Compound	Space group	Case	Functional	Remark	Result
NbP (niobium phosphide)	P-6m2, #187	+1.5% biaxial strain in the (0001) plane, other dimensions held	WC	-	N(E) within ~0.2 eV of E_F 0.280 states/eV per atom; mean carrier speed at the Fermi energy 3.111 10⁵ m/s
titanium niobium vanadium nitride Ti2NbVN4	C2/m, #12	-	PBEsol	-	N(E) within ~0.2 eV of E_F 0.474 states/eV per atom
intermetallic Fe2Pt3Ni3	Pmm2, #25	+2.4% biaxial strain in the (001) plane, other dimensions held	PBE	-	N(E) within ~0.2 eV of E_F 0.823 states/eV per atom; spin polarization near the Fermi level -56.91 %; largest on-site spin moment 3.113 μB; E_strained − E_unstrained 19.75 meV/atom; average in-plane stress (tensile positive) 9.666 GPa
titanium gallium antimonide Ti6GaSb	P-6m2, #187	at 10 GPa	PBE	-	N(E) within ~0.2 eV of E_F 0.967 states/eV per atom
lanthanum yttrium gallium sulfide LaYGa2S6	P4/mmm, #123	-	PBE	-	N(E) within ~0.2 eV of E_F 0.222 states/eV per atom
tungsten aluminum nitride WAlN2	P3m1, #156	-	r2SCAN	-	N(E) within ~0.2 eV of E_F 0.654 states/eV per atom; mean carrier speed at the Fermi energy 2.395 10⁵ m/s
PtTa4C4Sn	P3m1, #156	-	r2SCAN+rVV10	-	N(E) within ~0.2 eV of E_F 0.554 states/eV per atom
GaGe2BiSe5	P3m1	-	rev-vdW-DF2	-	N(E) within ~0.2 eV of E_F 0.299 states/eV per atom
beta-diniobium nitride	-	-	optB88-vdW	-	N(E) within ~0.2 eV of E_F 0.391 states/eV per atom
antiperovskite Mn3AlN	-	-	revPBE	-	N(E) within ~0.2 eV of E_F 0.608 states/eV per atom; spin polarization near the Fermi level -25.42 %; largest on-site spin moment 0.916 μB
AlB3N3P	P3m1, #156	at 1 GPa	r2SCAN	-	N(E) within ~0.2 eV of E_F 0.085 states/eV per atom
intermetallic Ti2Ta2Al5Ni	P4mm, #99	-	r2SCAN	-	N(E) within ~0.2 eV of E_F 0.544 states/eV per atom
B2 IrTi	-	-	r2SCAN	-	N(E) within ~0.2 eV of E_F 1.683 states/eV per atom
SrAg2Zn2	I4/mmm	-	r2SCAN	-	N(E) within ~0.2 eV of E_F 0.431 states/eV per atom
intermetallic HfAu2	I4/mmm, #139	-	PBEsol	-	N(E) within ~0.2 eV of E_F 0.480 states/eV per atom; mean carrier speed at the Fermi energy 3.012 10⁵ m/s; T_m 1821 K
lutetium osmium boride LuOs3B2	P6/mmm, #191	+0.8% biaxial strain in the (10-10) plane	PBEsol	-	N(E) within ~0.2 eV of E_F 0.507 states/eV per atom; E_strained − E_unstrained 2.313 meV/atom; average in-plane stress (tensile positive) 3.515 GPa
Hg2GaAlO4	P-3m1	-	LDA	-	N(E) within ~0.2 eV of E_F 0.467 states/eV per atom
W4Mo	R-3m	-	AM05	-	N(E) within ~0.2 eV of E_F 0.486 states/eV per atom
RuNi3Ge2Si2	Pm, #6	-3% biaxial strain in the (001) plane	PBEsol	-	N(E) within ~0.2 eV of E_F 0.239 states/eV per atom; E_strained − E_unstrained 22.54 meV/atom; average in-plane stress (tensile positive) -9.495 GPa
WSe3 (tungsten triselenide)	P4/nmm, #129	-	GFN1-xTB (tight binding)	-	N(E) within ~0.2 eV of E_F 0.194 states/eV per atom; E − E(P4/ncc) 254.7 meV/atom
CuPt-ordered In2AsSb	R3m	+1.6% biaxial strain in the (11-20) plane	LAK	doubtful	N(E) within ~0.2 eV of E_F 0.012 states/eV per atom
lithium antimonide LiSb2	Cmcm, #63	-	LDA	-	N(E) within ~0.2 eV of E_F 0.367 states/eV per atom
WSiC2	Pmn21	+1.5% biaxial strain in the (010) plane	r2SCAN	-	N(E) within ~0.2 eV of E_F 0.428 states/eV per atom
WCrP2I2	P-6m2, #187	on the lattice of WMoP2I2	LDA	doubtful	N(E) within ~0.2 eV of E_F 0.705 states/eV per atom